Compound, Space group, System, Theory, Remark, Result
intermetallic LaY3Ru, "P-1, #2", -, r²SCAN, -, electronic density of states at the Fermi level N(EF) 0.86 per eV per atom; bare linear specific-heat coefficient γb 10.20 mJ/(mol K²)
magnesium metasilicate perovskite, -, Mg interstitial, r2SCAN with HSE06 band edges, further charges may be stable, (2+/0) CTL above the VBM 4.49 eV; (2+/0) CTL below the CBM 3.45 eV
Fe6SiB2, "Immm, #71", -, r2SCAN+SOC, -, magnetocrystalline anisotropy coefficient 0.50 MJ/m³; magnetic anisotropy energy (MAE) 0.046 meV per magnetic atom; magnetic anisotropy field HK 0.71 T; κ (magnetic hardness) 0.45; upper limit of the energy product 594 kJ/m³
Gd3MoO7 (gadolinium molybdenum oxide), "Pnma, #62", -, r2SCAN+U, -, energy above the convex hull 3 meV/atom
W2InO2F6, "Cm, #8", -, r2SCAN+U, -, net spin moment 0.27 Bohr magnetons per atom
Eu2AuGe3 (europium gold germanide), "Fmmm, #69", 197Au Mössbauer spectroscopy, r²SCAN, -, nuclear quadrupole splitting of Au 2.56 mm/s; Vzz at the Au nucleus 24.2 ×10²¹ V/m²; electric field gradient asymmetry η at the gold nucleus 0.04
La3AuN (lanthanum gold nitride), "Cmcm, #63", 197Au Mössbauer spectroscopy, r2SCAN+rVV10, -, nuclear quadrupole splitting of Au 2.38 mm/s; Vzz at the Au nucleus 21.9 ×10²¹ V/m²; electric field gradient asymmetry η at the gold nucleus 0.36
CuCoPtS4 (copper cobalt platinum sulfide), "Imma, #74", -, HSE06+SOC, -, Seebeck coefficient Sa of the undoped material at 600 K -436 μV/K; Seebeck coefficient Sa of the undoped material at 900 K -331 μV/K; intrinsic Seebeck coefficient along the b axis at 600 K -685 μV/K; intrinsic Seebeck coefficient along the b axis at 900 K -428 μV/K; thermoelectric power of the undoped crystal parallel to the c axis at 600 K -640 μV/K; thermoelectric power of the undoped crystal parallel to the c axis at 900 K -415 μV/K
intermetallic La3Au2Ga3, "Cmcm, #63", -, r²SCAN, -, Vzz at the Au nucleus 36.0 ×10²¹ V/m²; electric field gradient asymmetry η at the gold nucleus 0.15; modulus of the gold nuclear quadrupole coupling e²Qq/h 476 MHz; Au NQR frequency ν_NQR (highest line) 239 MHz
ZnSnSb2(100) grown on HgCdTe2(001) [zincblende (100)], -, -, r2SCAN+rVV10, -, separation work 0.93 J/m2; interfacial dipole -0.33 eV
LaP5, P21/m, holes, r2SCAN+SOC, "The undoped crystal's own electrons and holes change the coefficient by 10 μV/K or more up to 10¹⁸ per cm³ at 300 K, up to 10¹⁹ at 600 K and up to 10²⁰ at 900 K, and the second set's often at heavier doping and lower temperature too. Those values, of which some even have their sign reversed, hang on the gap, and on giving electrons and holes the same relaxation time. r2SCAN usually makes a gap too narrow. HSE06 gives these bands a gap of 0.61 eV", "S (600 K, doping 1e+18 cm⁻³) -4 μV/K"
Ca2Ba2P2S, "I4/mmm, #139", positive charge carriers (holes), r2SCAN+SOC, "The undoped crystal's own electrons and holes change the coefficient by 10 μV/K or more up to 10¹⁹ per cm³ at 900 K, and the second set's often at heavier doping and lower temperature too. Those values hang on the gap, and on giving electrons and holes the same relaxation time. r2SCAN usually makes a gap too narrow. HSE06 gives these bands a gap of 1.13 eV", "S (900 K, doping 1e+18 cm⁻³) 23 μV/K"
As2TeSe2, C2/m, "Sn on As's site, site 4i at 0.12 0 0.43", r2SCAN+rVV10 with HSE06 band edges, -, number of unpaired electrons per defect of charge +1 0.00
Ti2Co2Pt, P4/mbm, -, r²SCAN, -, width of the magnon spectrum 1150 meV; maximum spin-wave velocity 100 km/s
open-framework Si (Si24), Cmcm, "Ga on Si's site, site 8f at 0 0.43 0.16, in the growth that favours it most", r2SCAN with HSE06 band edges, -, E_form (EF at midgap) 0.45 eV
KDyS2(0001)/Bi2O2S(021), -, -, r2SCAN+rVV10 with HSE06 band edges, 4f levels left out; this method missed its lab check, conduction band offset (KDyS2 relative to Bi2O2S) 2.69 eV